TiAuAl (space group I4mm), (100) surface, 8.8 Å film / PBEsol / work function: 3.93 eV
Nb₃CoRh₂ (space group C2/m, No. 12) / MACE-MPA-0 (machine-learned potential) / volume: 15.5 Å³/atom
Mg₂MnI₆, two-dimensional crystal / vdW-DF-C09 / electron affinity: 4.16 eV
AlB2-type vanadium diboride / r2SCAN / lattice constant a: 2.987 Å / lattice constant c: 3.018 Å [experimental value: a = 3.006, c = 3.056 Å]
Ba₂Zn₄AlSn₃ (space group C222, No. 21) / r2SCAN+rVV10 / density of states within about 0.4 eV of the Fermi level: 0.272 states/eV per atom
Rb₄IrO₄ (space group C2/m, No. 12), (010)-oriented surface, 6.5 Å thick / HSE03 / electron affinity: 0.70 eV
PdSe₆I₂ (space group P1̄, No. 2), two-dimensional crystal, 3 monolayers / r2SCAN+D3(BJ)-ATM / cleavage energy: 0.32 J/m2
Pt₃TeSe₅ (space group Cm, No. 8) / r2SCAN+D3(BJ) / density of states within about 0.4 eV of the Fermi level: 0.246 states/eV per atom